Computed values

1. O vacancy with extra F near the As-terminated In0.5Ga0.5As(001)/Al2O3 interface, 1.8 Å deep in a-Al2O3 from interface 1 (top As-terminated (001) surface of In0.5Ga0.5As): HSE06 hybrid DFT (remark: one site in one model; not checked against measurements) EB for F relative to F_i 4.9 Å into a-Al2O3 (EF at In0.5Ga0.5As VBM, EB > 0 bound) 2.18 eV, F binding energy, EF at the center of the In0.5Ga0.5As band gap, reference interstitial F 4.9 Å into amorphous Al2O3, positive when bound 1.66 eV, binding energy of F relative to an interstitial F 4.9 Å into the amorphous Al2O3, EF at the conduction-band minimum of In0.5Ga0.5As (positive = bound) 1.19 eV